1. CsAt in Pm-3m: r2SCAN+rVV10 average volume per atom 50.0 Å3/atom
2. Ba3InBi in C2/m: r2SCAN+rVV10 ratio of absorption cross-section to particle volume for a small sphere suspended in water at wavelengths of 400 to 700 nm 18 μm²/μm³, ratio of absorption cross-section to particle volume for a small sphere suspended in water at wavelengths of 700 to 1350 nm 6.1 μm²/μm³
3. Cs3Li2Br3Cl2 in I4/mmm: r2SCAN+rVV10 closest Li–Br contact distance 2.50 Å, closest Li–Cl contact distance 2.59 Å, closest Cs–Br contact distance 3.51 Å
4. RbBaScSi3O9 in P21/c: DFT (r2SCAN) electron band mass 0.54 mₑ
5. Cs2Pd3Se4 in Fmmm: r2SCAN+rVV10 5p-projected electron count per Cs site in the occupied bands 6.0, DOS-weighted average of E − E_VBM over occupied Cs 5p states -8.62 eV, 4d-projected electron count per Pd site in the occupied bands 9.0, DOS-weighted average of E − E_VBM over occupied Pd 4d states -2.45 eV, 4p-projected electron count per Se site in the occupied bands 4.6, DOS-weighted average of E − E_VBM over occupied Se 4p states -2.74 eV
6. Na in P63/mmc: DFT (r2SCAN) electronic density of states at the Fermi level N(EF) 0.46 per eV per atom
7. La2RuIn in Cmcm: DFT (r2SCAN) intensity reflection coefficient at 450 nm 51 %, intensity reflection coefficient at 550 nm 52 %, intensity reflection coefficient at 633 nm 53 %, intensity reflection coefficient at 650 nm 53 %
8. HfOsGe in P-62m: DFT (r2SCAN) (remark: metallic, and in good metals electrons carry most of the heat) Pugh's ratio B/G 2.04, longitudinal elastic wave velocity (vl) 4.96 km s⁻¹, shear sound velocity 2.70 km s⁻¹, average sound velocity 3.02 km s⁻¹, Debye temperature θD 354 K, amorphous limit of the lattice thermal conductivity 0.90 W/(m K)
9. LaZnGe in P63/mmc: DFT (r2SCAN) intensity reflection coefficient at 450 nm 44 %, intensity reflection coefficient at 550 nm 44 %, intensity reflection coefficient at 633 nm 53 %, intensity reflection coefficient at 650 nm 54 %
10. ScRhPdSb in F-43m: DFT (r2SCAN) wavelength at the reflectance minimum 570 nm, reflectance at the dip 37 %
11. Ra2CaPuO6 in C2/m: DFT (r2SCAN) energy separation to the next valence band of the same spin 0.91 eV
12. Tm5Pt4 in Pnma: DFT (r2SCAN) electronic density of states N(EF) with SO coupling 0.63 per eV per atom